Calculations on B2 LaMg with DFT-PBEsol yield a mass per unit volume of 4.538 g/cm^3, an average nearest-neighbor distance of 3.385 angstrom, a lattice parameter along the a axis of 3.909 angstrom and an average Mg-site bond length (8 nearest neighbors) of 3.385 angstrom. Measurements on it find a = 3.965 Å (CsCl type, 298 K).
With DFT (r2SCAN), we obtain for GaAs [R-3m] a lowest zone-center optical phonon frequency (negative if imaginary) of 52.33 cm-1.